DFT results

InSbSe$_4$ (No. 10) was studied in r²SCAN+rVV10, where its plasma energy equals 0.89 eV, its Fermi velocity v$_F$ (rms) equals 2.75 ×10⁵ m/s, its resistivity–mean free path product (ρλ) equals 186 ×10⁻¹⁶ Ω m², its smallest principal plasma frequency equals 0.73 eV, its largest principal plasma frequency equals 1.05 eV and its best-axis ρλ equals 123 ×10⁻¹⁶ Ω m².

Sn$_3$Ti$_2$Zr$_3$ (No. 193) was studied in r²SCAN, where its interband ε$_2$ at 0.5 eV equals 45, its interband ε$_2$ at 0.75 eV equals 31, its interband ε$_2$ at 1 eV equals 23, its interband ε$_2$ at 1.25 eV equals 21, its interband ε$_2$ at 1.5 eV equals 24 and its interband ε$_2$ at 2 eV equals 24.

AuRhY$_2$ (No. 123) was studied in r²SCAN, where its resistivity × MFP, worst axis equals 9.85 ×10⁻¹⁶ Ω m².

Within r²SCAN, Au$_4$AgCu$_7$ (No. 12) is found to have a d$_{NN}$(Cu–Cu) of 2.47 Å, a d$_{NN}$(Cu–Au) of 2.53 Å and a d$_{NN}$(Cu–Ag) of 2.62 Å.

Within r²SCAN+U+rVV10, K$_2$MoO$_3$(C$_2$O$_4$)·H$_2$O (No. 14) is found to have an atomic volume of 13.3 Å^3/atom.

Within r²SCAN, In$_2$CuHf (No. 123) is found to have an average QTAIM charge of Hf of 1.27 e, an average QTAIM charge of Cu of -0.50 e and an average QTAIM charge of In of -0.39 e.

NaAgMnCl6 (C2) was studied in r²SCAN+U+rVV10 shifted to the HSE06 gap, where its RI at 589 nm (vibration direction 22° from a) equals 1.64, its n(589 nm) at 28° from c equals 2.22 and its refractive index n$_b$ at 589 nm equals 2.51.

Sc$_6$CoSe$_5$ (No. 12) was studied in r²SCAN, where its N_3d(E$_F$) of Co in states/(eV·Co atom) equals 0.098, its N_3d(E$_F$) of Sc in states/(eV·Sc atom) equals 0.31 and its N_4p(E$_F$) of Se in states/(eV·Se atom) equals 0.025.

NbTi$_8$ (No. 139) was studied in r²SCAN, where its density of electronic states at ε$_F$ equals 1.50 per eV per atom.

Tl3Bi2ScTe6 (C2/m) was studied in r²SCAN+rVV10, where its atomic volume equals 33.6 Å^3/atom.

Within r²SCAN, Ga$_3$Ca$_2$Sr (No. 65) (remark: metallic, and in good metals electrons carry most of the heat) is found to have a Pugh's ratio B/G of 1.55, a v$_l$ of 4.21 km/s, a S-wave velocity V$_S$ of 2.48 km/s, a Debye-averaged speed of sound of 2.75 km/s, a Debye temperature of 277 K and a minimal lattice thermal conductivity (k$_{min}$) of 0.58 W/(m K).

Hf2TiRh3 (Immm) was studied in r²SCAN, where its CIE 1976 lightness equals 77, its a* (CIELAB colour) equals 0.00, its CIE 1976 b* coordinate equals 2 and its CIELAB chroma equals 2.